{"formula": "pristine Mo(110)", "case": "reaction Ru(EtCp)2 → C14H17Ru* + H* (by C-H scission; Ru(EtCp)2 = bis(ethylcyclopentadienyl)ruthenium) at a full inhibitor layer of trimethoxy(propyl)silane (bound by Si(nPr)(OMe)3 → SiC5H13O2* + CH2O* + ½ H2; 2.0 per nm²), 1.54 nm² periodic slab model", "xc": "r²SCAN+rVV10", "remark": "an unconfirmed saddle", "Bader net atomic charge of the reacting Mo at the saddle point [e]": 0.24, "Bader net atomic charge of the reacting C at the saddle point [e]": -0.34, "Bader net atomic charge of the reacting H at the saddle point [e]": -0.14}